Calculated properties

According to r2SCAN+D3(BJ)+SOC, a (110) slab of tetragonal Ag3Cu2 (P4mm, No. 99) (8.1 Å thick film) has a work function of 4.36 eV.
According to PBEsol, a (110) slab of tetragonal Ti2Ga3 (P4/m, No. 83) (13.2 Å thick film) has a work function of 3.83 eV.
At the MS0 level, a (100) slab of tetragonal LaIr2GeP (P4/nmm, No. 129) (6.2 Å thick film) shows a work function of 3.95 eV.
According to HSE06, a (100) slab of orthorhombic HfZrBi (Pnma, No. 62) (11.2 Å thick film) has a work function of 3.13 eV.
At the r2SCAN level, a (010)-oriented film of HfAuN (thickness: approx. 10 Å, indexing: ordered cell, substitution: Cu for outermost Au) shows a work function of 3.53 eV.
At the LDA level, a 2D slab of monoclinic HfTaSe2Te2 (Cm, No. 8) (3-layer-thick film) (remark: doubtful) shows a work function of 4.64 eV.
At the N12 level, a (100) slab of tetragonal RhAg2Zn5 (I4/mmm, No. 139) (9.8 Å thick film) shows a work function of 4.09 eV.
According to r2SCAN, a (010) slab of monoclinic NbTi5C6 (C2/m, No. 12) (4.6 Å thick film) has a work function of 3.96 eV.
According to HSE06, a (10-11) slab of rhombohedral Ag2CuAl2 (R-3m, No. 166) (4.9 Å thick film) has a work function of 4.28 eV.
According to BLYP, a (110) slab of tetragonal ScAg8 (I4/mmm, No. 139) (6.1 Å thick film) has a work function of 3.78 eV.
At the LDA level, a (11-20) slab of hexagonal SrAuAg (P-6m2, No. 187) (11.8 Å thick film) shows a work function of 3.33 eV.
At the WC level, a (010) slab of monoclinic SrZnSn2 (P21/m, No. 11) (6.8 Å thick film) shows a work function of 3.81 eV.
According to PBEsol, the (10-10) surface of NiAs-type CoS (P63/mmc) (8.6 Å film) has a work function of 5.28 eV. When CoS (P63/mmc) is measured, the work function is 4.21 eV (powder, UPS).
According to PBEsol, a (100) slab of monoclinic Pd8Au2Te (C2/m, No. 12) (20.6 Å thick film) has a work function of 5.15 eV.
At the PBEsol+D3 level, the (001) surface of AgCuO2 (P21/c) (12.0 Å film) shows a work function of 5.64 eV.
At the HSE06 level, a (100)-oriented film of Pd4Au4Bi (thickness: approx. 9 Å, indexing: ordered cell) shows a work function of 4.58 eV.
At the HSE06 level, a (010) slab of monoclinic Zr2NiSi2 (C2/m, No. 12) (7.7 Å thick film) shows a work function of 4.07 eV.
According to r2SCAN+SOC, the (10-11) surface of RuIr2Si2 (P-3m1) (11.4 Å film) has a work function of 4.86 eV.
At the HSE06 level, a (0001)-oriented film of Sc3Zr (t ≈ 8 Å, outermost Sc atoms replaced with Y) shows a work function of 3.81 eV.
According to r2SCAN+SOC, the (10-10) surface of Sc2ZrN3 (P-3m1) (5.5 Å film) has a work function of 3.73 eV.
At the HSE06 level, a (100) slab of monoclinic WMo10 (C2/m, No. 12) (9.5 Å thick film) shows a work function of 4.33 eV.
At the HSE06 level, the (10-10) surface of PdSn (P63/mmc) (7.1 Å film) shows a work function of 4.30 eV.
According to r2SCAN+SOC, a (10-10) slab of hexagonal Mg6La2Ge3 (P-62m, No. 189) (14.2 Å thick film) has a work function of 3.72 eV.
According to MS1, a (110) slab of cubic ordered W0.25Mo0.75 (Fm-3m, No. 225) (6.7 Å thick film) has a work function of 4.64 eV.